Computed values

The (010) surface of Al5P4Sb (Cm) (7.9 Å film) was studied in DFT (PBEsol), where its γ_surf equals 0.8 J m-2.
Within MACE-MPA-0 (machine-learned potential), the (110) surface of TiFeCoGa (F-43m) (6.1 Å film) is found to have a γ_surf of 2.1 J m-2.
Within SevenNet-0 (machine-learned potential), a (112̄0)-oriented surface of ZrNiGe (#186) (film 8.1 angstroms in thickness) is found to have a γ_surf of 1.7 J m-2.
The (100) surface of LaAu2Ag2 (I4/mmm) (8.0 Å film) was studied in HISS (remark: doubtful: it includes the strain energy of another functional's geometry), where its γ_surf equals 1.0 J m-2.
Within PET-OMat-S (machine-learned potential), a (010)-oriented surface of Al₂AsSb (#166) (film 7.6 angstroms in thickness) is found to have a γ_surf of 0.5 J m-2.
The (100) surface of Ti3SnC (P4/mbm) (5.9 Å film) was studied in r2SCAN meta-GGA, where its γ_surf equals 2.2 J m-2.
A (010)-oriented surface of La₆GeSe₅ (#12) (film 6.4 angstroms in thickness) was studied in r2SCAN meta-GGA, where its γ_surf equals 0.9 J m-2.
Within DFT (PBEsol), a (101̄0)-oriented surface of FeCoNi₂ (#164) (film 6.4 angstroms in thickness) is found to have a γ_surf of 2.5 J m-2.
A (112̄0)-oriented surface of NbCuSe₂ (#186) (film 3.5 angstroms in thickness) was studied in DFT (PBEsol), where its γ_surf equals 1.0 J m-2.
A (112̄0)-oriented surface of TaVMoC₂ (#160) (film 6.0 angstroms in thickness) was studied in N12 (remark: doubtful: it includes the strain energy of another functional's geometry), where its γ_surf equals 3.4 J m-2.
A (110)-oriented surface of Ba₃MgAg₂ (#123) (film 5.7 angstroms in thickness) was studied in HSE06 hybrid DFT (remark: doubtful: it includes the strain energy of another functional's geometry), where its γ_surf equals 0.3 J m-2.
A (001)-oriented surface of Ni₂AuGa (#51) (film 12.3 angstroms in thickness) was studied in HSEsol (remark: doubtful: it includes the strain energy of another functional's geometry), where its γ_surf equals 1.7 J m-2.
The (010) surface of Au3GeSb (P-1) (12.4 Å film) was studied in r2SCAN meta-GGA (remark: doubtful), where its γ_surf equals 0.4 J m-2.
A (001)-oriented surface of B19 MoRh (film 9.6 angstroms in thickness) was studied in optB88-vdW (remark: doubtful: it includes the strain energy of another functional's geometry), where its γ_surf equals 2.4 J m-2.
Within DFT (PBEsol), a (110)-oriented surface of La₂PdGa (#123) (film 7.7 angstroms in thickness) is found to have a γ_surf of 1.0 J m-2.
A (010)-oriented surface of CsInBr₃ (#2) (film 7.5 angstroms in thickness) was studied in DFT (PBEsol), where its γ_surf equals 0.1 J m-2.
A (100)-oriented surface of La₂NiAl₄Ge₂ (#139) (film 4.2 angstroms in thickness) was studied in HSE06 hybrid DFT (remark: doubtful: it includes the strain energy of another functional's geometry), where its γ_surf equals 1.2 J m-2.
A (110)-oriented surface of HfSiO₄ (#141) (film 9.3 angstroms in thickness) was studied in vdW-DF-C09 (remark: doubtful: it includes the strain energy of another functional's geometry), where its γ_surf equals 1.7 J m-2.
A (010)-oriented surface of Hf₂NiGeSi (#12) (film 3.9 angstroms in thickness) was studied in r²SCAN+rVV10 (remark: doubtful: it includes the strain energy of another functional's geometry), where its γ_surf equals 2.5 J m-2.
A (001)-oriented surface of Sc₄O₅ (#87) (film 8.6 angstroms in thickness) was studied in r2SCAN meta-GGA, where its γ_surf equals 1.1 J m-2.
A (101̄0)-oriented surface of CaCuIn (#189) (film 6.4 angstroms in thickness) was studied in PET-OMat-S (machine-learned potential), where its γ_surf equals 0.8 J m-2.
A (100)-oriented surface of RhCoP (#129) (film 3.5 angstroms in thickness) was studied in HSE06 hybrid DFT (remark: doubtful: it includes the strain energy of another functional's geometry), where its γ_surf equals 1.5 J m-2.
Within r2SCAN meta-GGA, a (110)-oriented surface of Mn₂CoZn (#99) (film 4.0 angstroms in thickness) (remark: doubtful: it includes the strain energy of another functional's geometry) is found to have a γ_surf of 1.3 J m-2.
The (101) surface of NbV4Mn5 (P4/mmm) (11.3 Å film) was studied in r2SCAN meta-GGA, where its γ_surf equals 3.6 J m-2.
A (010)-oriented surface of Fe₂CoNi₃ (#65) (film 20.9 angstroms in thickness) was studied in EAM (force field), where its γ_surf equals 1.8 J m-2.
A (110)-oriented surface of Ba₂Se₃ (#109) (film 12.8 angstroms in thickness) was studied in DFT (PBEsol), where its γ_surf equals 0.4 J m-2.
Within DFT (PBEsol), a (101̄1)-oriented surface of TaCo₆Ge₆ (#191) (film 7.5 angstroms in thickness) is found to have a γ_surf of 1.8 J m-2.
A (100)-oriented surface of MgPbS₂ (#12) (film 14.0 angstroms in thickness) was studied in HSE06 hybrid DFT, where its γ_surf equals 0.1 J m-2.
The (110) surface of NaBa2RuO6 (Fm-3m) (8.7 Å film) was studied in r2SCAN meta-GGA, where its γ_surf equals 0.7 J m-2.
Within PET-MAD-S 1.6 (machine-learned potential), a (101̄1)-oriented surface of ZrTi₆Sb₆ (#191) (film 4.3 angstroms in thickness) is found to have a γ_surf of 1.1 J m-2.
Within HSE06 hybrid DFT, a (101̄0)-oriented surface of YCuIn (#189) (film 19.3 angstroms in thickness) (remark: doubtful: it includes the strain energy of another functional's geometry) is found to have a γ_surf of 1.4 J m-2.
A (010)-oriented surface of BiMnSe₃ (#11) (film 7.3 angstroms in thickness) was studied in HSE06 hybrid DFT (remark: doubtful: it includes the strain energy of another functional's geometry), where its γ_surf equals 0.2 J m-2.